[revPBE] Br1 I2 In3 (P-6m2): mean electron effective mass = 0.22 electron masses
[PBE] tetragonal Ruddlesden-Popper Sr3Hf2O7 (I4/mmm), under uniaxial strain of +1.2% in the [110] direction: mean electron effective mass = 0.52 electron masses
[PBE+D3(BJ)] ordered ZrS1.5Se0.5 (P3m1): mean electron effective mass = 0.65 electron masses
[PBEsol+U] ZnSn3O4, sheet: mean electron effective mass = 0.72 electron masses
[PW91] Ge2SSe, sheet: mean electron effective mass = 0.28 electron masses
[r2SCAN] NaBiTi2O6 (C2/m), +2% biaxial strain in the (100) plane: mean electron effective mass = 1.68 electron masses
[PBEsol] beryllium zinc sulfide (BeZnS2) (P-6m2): mean electron effective mass = 0.26 electron masses
[PW91] magnesium scandium hafnium oxide (MgSc6HfO12) (C2), under biaxial strain of -1% in the (001) plane: mean electron effective mass = 0.80 electron masses
[AM05] Ba2ZrTiO6 (Pmm2), -2.25% biaxial strain in the (001) plane, other dimensions held: mean electron effective mass = 0.66 electron masses
[LDA+U] barium strontium titanium oxide (BaSr2Ti3O9) (P-3m1): mean electron effective mass = 0.60 electron masses
[PBE] LiCdF3 (Pm-3m): mean electron effective mass = 0.29 electron masses
[LDA] Al2BiPO8 (P222): mean electron effective mass = 0.92 electron masses
[r2SCAN] Al1 B1 N1 P1 (P3m1), under biaxial strain of -1% in the (0001) plane: mean electron effective mass = 0.42 electron masses
[PBEsol] lead zirconium tin oxide (Pb2ZrSnO6) (P4/mmm): mean electron effective mass = 0.29 electron masses
[TASK] CdI2-type tin(IV) selenide, under +1.8% shear between [1-100] and [0001] (remark: doubtful): mean electron effective mass = 0.37 electron masses [measured: SnSe2 (P-3m1): electron mass 0.4 m_e (single crystal, effective mass, n-type, uncertainty 0.2)]
[PW91] cesium bismuth tantalum chloride (Cs4BiTaCl12) (R-3m), under biaxial strain of +0.5% in the (0001) plane (remark: doubtful): mean electron effective mass = 4.88 electron masses
[TPSS] titanium tin sulfide (TiSnS4) (P-3m1), under biaxial strain of +0.8% in the (0001) plane: mean electron effective mass = 0.69 electron masses
[LDA] ordered SnS1.25Se0.75 (P3m1): mean electron effective mass = 0.31 electron masses
[PBE] ordered In0.5Al0.5N (P-6m2), under 16 GPa: mean electron effective mass = 0.17 electron masses
[PBE] KNaTiO3 (C2/c), +3% uniaxial strain along [010], other dimensions held (remark: doubtful): mean electron effective mass = 3.62 electron masses
[PBEsol] ordered Na0.5Li0.5Cl (P4/mmm): mean electron effective mass = 0.42 electron masses
[PBE] K5NaS3 (P-62m): mean electron effective mass = 0.32 electron masses
[PBEsol] thallium chloride (Tl5Cl9) (R-3c), under 6 GPa: mean electron effective mass = 0.31 electron masses
[PBE+D3(BJ)] HfZrBr4Cl4 (P2) (remark: doubtful): mean electron effective mass = 4.52 electron masses